We ran DFT-PBEsol on rhombohedral Sn3NO4F3 in R3 and found that its theoretical lowest direct bandgap is 1.559 eV.

We ran DFT (LDA) on triclinic C4H20B4Cl2N2O6 in P-1 (uniaxial ε_[010] = +2.4%, ε⊥ = 0) and found that its theoretical lowest direct bandgap is 3.807 eV.

We ran B1WC on C14H16Cl2N2O6 in P-1 (at 8 GPa) and found that its theoretical lowest direct bandgap is 2.395 eV.

When monoclinic Tl2SnF2Cl4 in C2/m is calculated with RS-DDH, the theoretical lowest direct bandgap is 5.425 eV.